r²SCAN gives Na2RhH2F8 (space group C2/m, no. 12) a saturation magnetisation μ_0M_s of 0.080 T.